Computed values

formula & symmetry & case & functional & remark & result \\
\hline
Si(100)-(2×1):H with one H bonded to each Si of every dimer & - & band of the skeletal bend at C bonded to three C and Hf (mixed with the skeletal bend at CH bonded to two C and Hf; the higher in wavenumber of 2 such; 2 modes per cell) at the reacting site after the step Si-H* + Hf(MeCp)2Me(OMe) → Si-Hf(MeCp)2(OMe)* + CH4, 1.2 nm² surface cell & rev-vdW-DF2 & the product may have lower forms & intensity-weighted ⟨ν̃_harm⟩ 609 cm^-1 \\
third transition state in the aqueous oxidation of the Si-Si bond of SiHF-Si on an edge of a ten-atom cage cut from silicon and capped with H, as on a (100) face (a cluster model of silicon) by H2O2 with F⁻ & - & 3 further explicit waters, etchant at 1 mol/L, its parts already together, multistep oxidation; at this point: 2 Si-O bonds form, Si-Si breaks and O-O breaks & B3LYP-D4/C-PCM & - & interatomic distance r(Si-Si) for the bond to the departing group 2.478 Å; imaginary frequency magnitude 477 cm^-1; Si···O distance for the bond being formed 2.860 Å; ∠(forming bond, bond to LG) 100 ° \\
Ru(dmbd)(CO)3 adsorbed on Al-terminated RuAl(100) precovered with 1.2 dmbd per nm² & - & 1.61 nm² cell, dmbd: 2,3-dimethylbutadiene & RPBE//rev-vdW-DF2 & the same calculation in rev-vdW-DF2 missed its lab check on clean surfaces; it binds differently on the clean surface & change in adsorbate binding energy from the clean surface (positive = weakened, negative = strengthened) -0.02 eV \\
α-Al2O3 & R-3c & Hf on Al's site next to interstitial H, net spin 1 μB at charge -1 and 0 μB at charge -2, in a metastable form at charge -1 & DD-r2SCAN & - & ΔQ (-1/-2) 4.36 amu^½ Å; maximum ionic displacement between the -1 and -2 charge states 0.66 Å \\